Within DFT-PBEsol, NbWTi2O8 (space group Pm) is found to have a shortest distance from O to its first shell of neighbours of 1.901 Å and a longest distance from O to its first shell of neighbours of 2.071 Å.
ScAlO3 (space group Cm) was studied in DFT-PBEsol, where its shortest distance from O to its first shell of neighbours equals 1.807 Å and its longest distance from O to its first shell of neighbours equals 2.141 Å.
the tin tungsten oxide SnWO₅ (space group Pm) (at 20 GPa) was studied in DFT-PBE (remark: doubtful), where its shortest distance from O to its first shell of neighbours equals 1.780 Å.
PbGeO₃ (space group Cm) was studied in DFT (LDA), where its shortest distance from O to its first shell of neighbours equals 1.738 Å and its longest distance from O to its first shell of neighbours equals 2.152 Å.